Simulation summary

Calculations on tetragonal NpOSe(100) [P4/nmm] (film 3.8 angstroms in thickness) with SOGGA (remark: doubtful) yield a WF of 4.7 eV.